Calculated properties

## KRbLaYTe4 (P2/m), -0.8% biaxial strain in the (001) plane
HSE06 results
lowest optical phonon frequency at Γ (imaginary shown as negative): 47.04 1/cm

## Ba4SeTe3 (Pmmm), at 6 GPa
r2SCAN results
lowest optical phonon frequency at Γ (imaginary shown as negative): 38.06 1/cm
orientationally averaged electronic relative permittivity ε$_r$,∞: 5.732
n$_{avg}$ (long-wavelength limit, mean over directions): 2.394

## Sn$_2$SiGe$_5$ (Cm, no. 8), +3% biaxial strain parallel to (001)
PET-MAD-S 1.6 (machine-learned potential) results
lowest optical phonon frequency at Γ (imaginary shown as negative): 57.15 1/cm

## ScAgZn$_2$ (Fm-3m, no. 225)
PBEsol results
lowest optical phonon frequency at Γ (imaginary shown as negative): 136.1 1/cm

## CsCl-type rhodium aluminide, uniaxial strain ∥ [110]: +1%
HSE06 results
lowest optical phonon frequency at Γ (imaginary shown as negative): 271.5 1/cm

## NiZnGe (Pmmm)
HSE06 results
lowest optical phonon frequency at Γ (imaginary shown as negative): 78.62 1/cm

## NbTe2Br2 (P-1), +3% biaxial strain in the (001) plane
PET-OMat-S+D3(BJ) (machine-learned potential) results
lowest optical phonon frequency at Γ (imaginary shown as negative): 58.40 1/cm

## WO3 (Pm-3m), +6.75% shear strain between [001] and [110]
r2SCAN results
lowest optical phonon frequency at Γ (imaginary shown as negative): -324.2 1/cm